Compound & Space group & Method & Result \\
\hline
C$_{10}$H$_4$CuN$_5$O$_2$ & P$\bar{1}$ & r2SCAN+rVV10 & nearest neighbours (N–H) 1.03 Å; nearest neighbours (C–H) 1.09 Å; nearest neighbours (C–N) 1.15 Å; nearest neighbours (C–O) 1.21 Å; nearest neighbours (C–C) 1.39 Å; nearest neighbours (Cu–N) 1.92 Å \\
LaScSe2 & R3m & r2SCAN & volume 24.4 Å³ per atom \\
CsKCuBr$_4$ & P2$_1$/m & r2SCAN+rVV10 & energy of formation -1.33 eV per atom \\
Sc2Co12As7 & P-6 & r2SCAN & mean Bader basin volume (Sc) 10.8 Å³; mean Bader basin volume (Co) 11.3 Å³; mean Bader basin volume (As) 16.0 Å³ \\
K$_4$AmO$_4$ & C2/m & r2SCAN & electron mass (along b) 0.69 m_e; electron mass (at 2° from a) 2.2 m_e; electron mass (at 2° from the normal to the ab plane) 14 m_e \\
Ba$_2$Pd$_3$AgIn$_4$ & P$\bar{4}$m2 & r2SCAN & colour CIELAB (L*) 86; colour CIELAB (a*) -6; colour CIELAB (b*) 19; colour CIELAB (C*) 20 \\
WPt6Cu5 & Cmmm & r2SCAN & electrons per atom (filled shells, W 5d) 4.8; band centre from the Fermi level (filled shells, W 5d) -4.31 eV; electrons per atom (filled shells, Pt 5d) 9.0; band centre from the Fermi level (filled shells, Pt 5d) -3.73 eV; electrons per atom (filled shells, Cu 3d) 9.7; band centre from the Fermi level (filled shells, Cu 3d) -2.65 eV \\
BaPd$_4$SbAs$_2$ & P4/mmm & r2SCAN & nearest neighbours (Pd–As) 2.57 Å; nearest neighbours (Pd–Sb) 2.69 Å; nearest neighbours (Ba–As) 3.44 Å \\